Compound, Symmetry, Method, Result, measured
ThCuSi, P63/mmc, r²SCAN, volumetric mass density 8.85 g/cm3; E_hull (compound itself excluded from the hull) -58 meV atom⁻¹; E_coh 5.52 eV/atom; DOS at the Fermi level 0.80 per eV per atom, -
TiPt5Hg2, "P4/mmm, no. 123", r²SCAN, volumetric mass density 18.08 g/cm3; E_hull (compound itself excluded from the hull) 62 meV atom⁻¹; E_coh 4.71 eV/atom; DOS at the Fermi level 0.19 per eV per atom, -
LaTcO5, "Cmcm, no. 63", r²SCAN, volumetric mass density 4.47 g/cm3; E_coh 5.80 eV/atom, -
Ti2O3 (titanium(III) oxide), "Fddd, no. 70", r²SCAN+U, volumetric mass density 4.32 g/cm3; E_hull (compound itself excluded from the hull) 82 meV atom⁻¹, "Ti2O3 (trigonal, R-3c): density 4.6 g/cm³"
Li2In3Ge3, "I-4m2, no. 119", PBEsol, volumetric mass density 5.27 g/cm3; E_hull (compound itself excluded from the hull) 49 meV atom⁻¹; DOS at the Fermi level 0.26 per eV per atom, -
Cr2SnO4, "R-3m, no. 166", r²SCAN+U, volumetric mass density 4.54 g/cm3; E_hull (compound itself excluded from the hull) 185 meV atom⁻¹, -
Nd6WO12, R-3, r²SCAN, volumetric mass density 7.14 g/cm3; E_hull (compound itself excluded from the hull) -10 meV atom⁻¹, -
GaV4N3, P63/mmc, r²SCAN, volumetric mass density 6.65 g/cm3; E_coh 5.51 eV/atom; DOS at the Fermi level 0.504 per eV per atom, -
low-temperature triclinic iridium ditelluride, -, r²SCAN+rVV10, volumetric mass density 10.17 g/cm3; E_hull (compound itself excluded from the hull) 32 meV atom⁻¹; E_coh 4.51 eV/atom; DOS at the Fermi level 0.29 per eV per atom, IrTe2 (P-3m1): density 10.3 g/cm³ (X-ray density)
VTc4Si3, "I4/mcm, no. 140", r²SCAN, volumetric mass density 8.35 g/cm3; E_hull (compound itself excluded from the hull) 52 meV atom⁻¹; E_coh 5.97 eV/atom; DOS at the Fermi level 0.86 per eV per atom, -
BaCaNi2H6, "Fm-3m, no. 225", PBEsol, volumetric mass density 5.14 g/cm3; E_hull (compound itself excluded from the hull) 68 meV atom⁻¹; DOS at the Fermi level 0.21 per eV per atom, -
Hf3Zr2NbN6, "C2/m, no. 12", r²SCAN, volumetric mass density 10.66 g/cm3; E_hull (compound itself excluded from the hull) 61 meV atom⁻¹; E_coh 7.26 eV/atom; DOS at the Fermi level 0.29 per eV per atom, -
Ca9Sn3Si4O16I8, "P1, no. 1", r²SCAN+rVV10, volumetric mass density 4.11 g/cm3; E_coh 5.26 eV/atom, -
SrCa3Al3Si5, "P3m1, no. 156", r²SCAN, volumetric mass density 2.64 g/cm3; E_hull (compound itself excluded from the hull) 45 meV atom⁻¹; E_coh 3.94 eV/atom; DOS at the Fermi level 0.34 per eV per atom, -
BaS3 (barium trisulfide), "P-421m, no. 113", r²SCAN, volumetric mass density 3.85 g/cm3; E_hull (compound itself excluded from the hull) -28 meV atom⁻¹; E_coh 4.01 eV/atom, density 3.94 g/cm³
BaPd3Hf4O12, "Im-3, no. 204", r²SCAN+rVV10, volumetric mass density 9.26 g/cm3; E_hull (compound itself excluded from the hull) 111 meV atom⁻¹; E_coh 6.57 eV/atom, -
HfMoB4, "P6/mmm, no. 191", r²SCAN, volumetric mass density 9.48 g/cm3; E_hull (compound itself excluded from the hull) 102 meV atom⁻¹; E_coh 6.78 eV/atom; DOS at the Fermi level 0.35 per eV per atom, -
ZrPdSn, F-43m, r²SCAN, volumetric mass density 8.18 g/cm3; E_hull (compound itself excluded from the hull) -164 meV atom⁻¹; E_coh 5.21 eV/atom, "density 8.32 g/cm³ (AgAsMg type, powder, X-ray density)"
Sr2AuO3, "Cmcm, no. 63", r²SCAN+rVV10, volumetric mass density 7.41 g/cm3; E_hull (compound itself excluded from the hull) 33 meV atom⁻¹; E_coh 4.87 eV/atom, -
Ti4ZnB6, "Cmmm, no. 65", r²SCAN, volumetric mass density 5.02 g/cm3; E_hull (compound itself excluded from the hull) 15 meV atom⁻¹; E_coh 6.16 eV/atom; DOS at the Fermi level 0.21 per eV per atom, -
Cd2TeS, "P-4m2, no. 115", r²SCAN, volumetric mass density 5.34 g/cm3; E_hull (compound itself excluded from the hull) 29 meV atom⁻¹; E_coh 2.50 eV/atom, -
BaCaLa2O2F6, P4mm, r²SCAN, volumetric mass density 5.10 g/cm3; E_hull (compound itself excluded from the hull) 30 meV atom⁻¹; E_coh 6.07 eV/atom, -
ScTc2, "P63/mmc, no. 194", r²SCAN, volumetric mass density 7.94 g/cm3; E_hull (compound itself excluded from the hull) 11 meV atom⁻¹; DOS at the Fermi level 0.90 per eV per atom, -
TcGe, P213, r²SCAN, volumetric mass density 9.76 g/cm3; E_hull (compound itself excluded from the hull) 14 meV atom⁻¹; E_coh 5.23 eV/atom; DOS at the Fermi level 0.76 per eV per atom, -